{"formula": "wurtzite GaN", "sg": "P63mc", "case": "F on N's site next to Fe on Ga's site, in its lowest form at each charge", "xc": "hybrid DFT (HSE06)", "remark": "not checked against measurements", "P_min (q = +2, EF at VBM), lowest principal value of the elastic dipole tensor Pij (P > 0 for expansion) [eV]": 5.2, "intermediate principal value of the elastic dipole tensor (positive = expansive) for charge state +2, Fermi level at the VBM [eV]": 11.2, "highest principal component of the elastic dipole tensor, P_max (charge state +2, Fermi level at the valence band maximum, positive for expansion of the host) [eV]": 11.6}
{"formula": "corundum (aluminum(III) oxide)", "case": "Ge–Cl complex (Ge_Al–Cl_O), in its lowest form at each charge", "xc": "hybrid DFT (HSE06)", "remark": "the supercell may bias an open shell's anisotropy; not checked against measurements", "P_min (q = -1, EF at VBM), lowest principal value of the elastic dipole tensor Pij (P > 0 for expansion) [eV]": 26.5, "intermediate principal value of the elastic dipole tensor (positive = expansive) for charge state -1, Fermi level at the VBM [eV]": 44.8, "highest principal component of the elastic dipole tensor, P_max (charge state -1, Fermi level at the valence band maximum, positive for expansion of the host) [eV]": 52.1}
{"formula": "cubic diamond (carbon)", "case": "C–Sn complex (C_i–Sn_C), in its lowest form at each charge", "xc": "DFT (r2SCAN)", "remark": "depends on the cell's size", "P_min (q = -1, EF at VBM), lowest principal value of the elastic dipole tensor Pij (P > 0 for expansion) [eV]": 53.0, "intermediate principal value of the elastic dipole tensor (positive = expansive) for charge state -1, Fermi level at the VBM [eV]": 65.5, "highest principal component of the elastic dipole tensor, P_max (charge state -1, Fermi level at the valence band maximum, positive for expansion of the host) [eV]": 115.6}
{"formula": "α-calcium difluoride", "case": "F–vacancy complex (F_i–V_Ca), in its lowest form at each charge", "xc": "DD-r2SCAN", "remark": "the supercell may bias an open shell's anisotropy; not checked against measurements", "algebraically smallest eigenvalue of Pij, the elastic dipole tensor, in the 0 charge state (positive if the crystal expands) [eV]": 3.0, "intermediate eigenvalue of the elastic dipole tensor in charge state 0 (positive for lattice expansion) [eV]": 7.8, "largest principal value of the elastic dipole tensor in charge state 0 (positive for lattice expansion) [eV]": 8.8}
{"formula": "w-aluminium nitride", "case": "N–Y complex (N_i–Y_Al), in its lowest form at each charge", "xc": "DD-r2SCAN", "remark": "not checked against measurements", "P_min (q = -1, EF at VBM), lowest principal value of the elastic dipole tensor Pij (P > 0 for expansion) [eV]": 12.5, "intermediate principal value of the elastic dipole tensor (positive = expansive) for charge state -1, Fermi level at the VBM [eV]": 41.4, "highest principal component of the elastic dipole tensor, P_max (charge state -1, Fermi level at the valence band maximum, positive for expansion of the host) [eV]": 41.7}
{"formula": "4H-carborundum", "case": "vanadium replacing Si adjacent to B replacing Si, in its lowest form at each charge", "xc": "DD-r2SCAN", "remark": "not checked against measurements", "P_min (q = -1, EF at VBM), lowest principal value of the elastic dipole tensor Pij (P > 0 for expansion) [eV]": -5.0, "intermediate principal value of the elastic dipole tensor (positive = expansive) for charge state -1, Fermi level at the VBM [eV]": -3.9, "highest principal component of the elastic dipole tensor, P_max (charge state -1, Fermi level at the valence band maximum, positive for expansion of the host) [eV]": -1.8}
{"formula": "alpha-quartz germanium(IV) oxide", "sg": "P3121", "case": "F interstitial, in the lowest form on its migration path", "xc": "DFT (PBEsol)", "remark": "a rival form or path lies close; not checked against measurements", "P_min (q = +1, EF at VBM), lowest principal value of the elastic dipole tensor Pij (P > 0 for expansion) [eV]": 0.8, "intermediate principal value of the elastic dipole tensor (positive = expansive) for charge state +1, Fermi level at the VBM [eV]": 1.8, "highest principal component of the elastic dipole tensor, P_max (charge state +1, Fermi level at the valence band maximum, positive for expansion of the host) [eV]": 3.0}
{"formula": "β-trisilicon tetranitride", "case": "vacancy–Ti complex (V_N–Ti_Si), in its lowest form at each charge", "xc": "DFT (r2SCAN)", "remark": "the supercell may bias an open shell's anisotropy; not checked against measurements", "algebraically smallest eigenvalue of Pij, the elastic dipole tensor, in the 0 charge state (positive if the crystal expands) [eV]": 0.7, "intermediate eigenvalue of the elastic dipole tensor in charge state 0 (positive for lattice expansion) [eV]": 2.8, "largest principal value of the elastic dipole tensor in charge state 0 (positive for lattice expansion) [eV]": 4.9}
{"formula": "ferroelectric orthorhombic hafnium(IV) oxide", "case": "Ti–Mg complex (Ti_Hf–Mg_Hf), in its lowest form at each charge", "xc": "hybrid DFT (HSE06)", "remark": "the pair may not be bound; the supercell may bias an open shell's anisotropy; not checked against measurements", "P_min (q = -3, EF at VBM), lowest principal value of the elastic dipole tensor Pij (P > 0 for expansion) [eV]": -0.5, "intermediate principal value of the elastic dipole tensor (positive = expansive) for charge state -3, Fermi level at the VBM [eV]": 7.5, "highest principal component of the elastic dipole tensor, P_max (charge state -3, Fermi level at the valence band maximum, positive for expansion of the host) [eV]": 9.0}
{"formula": "rhombohedral LaAlO3", "sg": "R-3c", "case": "Ca on La's site next to Ca on La's site, in its lowest form at each charge", "xc": "HSEsol", "remark": "rough, as the host's stress is far from linear; not checked against measurements", "algebraically smallest eigenvalue of Pij, the elastic dipole tensor, in the 0 charge state (positive if the crystal expands) [eV]": -7.5, "intermediate eigenvalue of the elastic dipole tensor in charge state 0 (positive for lattice expansion) [eV]": 2.6, "largest principal value of the elastic dipole tensor in charge state 0 (positive for lattice expansion) [eV]": 4.0}
{"formula": "bixbyite diindium trioxide", "case": "N–Mo complex (N_O–Mo_In), in its lowest form at each charge", "xc": "DFT (r2SCAN)", "remark": "the supercell may bias an open shell's anisotropy; not checked against measurements", "P_min (q = +1, EF at VBM), lowest principal value of the elastic dipole tensor Pij (P > 0 for expansion) [eV]": -4.8, "intermediate principal value of the elastic dipole tensor (positive = expansive) for charge state +1, Fermi level at the VBM [eV]": -3.7, "highest principal component of the elastic dipole tensor, P_max (charge state +1, Fermi level at the valence band maximum, positive for expansion of the host) [eV]": -2.3}
{"formula": "zinc-blende gallium monoarsenide", "sg": "F-43m", "case": "Si–Cu complex (Si_Ga–Cu_Ga), in its lowest form at each charge", "xc": "DFT (r2SCAN)", "algebraically smallest eigenvalue of Pij, the elastic dipole tensor, in the 0 charge state (positive if the crystal expands) [eV]": -7.8, "intermediate eigenvalue of the elastic dipole tensor in charge state 0 (positive for lattice expansion) [eV]": -2.5, "largest principal value of the elastic dipole tensor in charge state 0 (positive for lattice expansion) [eV]": -1.4}
{"formula": "zinc telluride (ZnTe)", "sg": "F-43m", "case": "H–Al complex (H_i–Al_Zn), in its lowest form at each charge", "xc": "DD-r2SCAN", "remark": "not checked against measurements", "algebraically smallest eigenvalue of Pij, the elastic dipole tensor, in the 0 charge state (positive if the crystal expands) [eV]": 0.3, "intermediate eigenvalue of the elastic dipole tensor in charge state 0 (positive for lattice expansion) [eV]": 2.1, "largest principal value of the elastic dipole tensor in charge state 0 (positive for lattice expansion) [eV]": 2.1}
{"formula": "ordered Hf0.5Zr0.5O2", "sg": "Pc", "case": "La–C complex (La_Hf–C_O), an ordered alloy, in its lowest form at each charge", "xc": "DD-r2SCAN", "remark": "not checked against measurements", "P_min (q = +1, EF at VBM), lowest principal value of the elastic dipole tensor Pij (P > 0 for expansion) [eV]": 11.5, "intermediate principal value of the elastic dipole tensor (positive = expansive) for charge state +1, Fermi level at the VBM [eV]": 20.0, "highest principal component of the elastic dipole tensor, P_max (charge state +1, Fermi level at the valence band maximum, positive for expansion of the host) [eV]": 38.3}
{"formula": "baddeleyite (zirconium(IV) oxide)", "case": "vacancy–Nb complex (V_O–Nb_Zr), in its lowest form at each charge", "xc": "DFT (r2SCAN)", "remark": "the supercell may bias an open shell's anisotropy; not checked against measurements", "P_min (q = -1, EF at VBM), lowest principal value of the elastic dipole tensor Pij (P > 0 for expansion) [eV]": -2.3, "intermediate principal value of the elastic dipole tensor (positive = expansive) for charge state -1, Fermi level at the VBM [eV]": -2.0, "highest principal component of the elastic dipole tensor, P_max (charge state -1, Fermi level at the valence band maximum, positive for expansion of the host) [eV]": 3.2}
{"formula": "zinc-blende InP", "sg": "F-43m", "case": "interstitial Sb, in the lowest form on its migration path", "xc": "DFT (PBEsol)", "remark": "a rival form or path lies close; the same calculation in r2SCAN missed its lab check", "P_min (q = +1, EF at VBM), lowest principal value of the elastic dipole tensor Pij (P > 0 for expansion) [eV]": 8.8, "intermediate principal value of the elastic dipole tensor (positive = expansive) for charge state +1, Fermi level at the VBM [eV]": 14.5, "highest principal component of the elastic dipole tensor, P_max (charge state +1, Fermi level at the valence band maximum, positive for expansion of the host) [eV]": 21.7}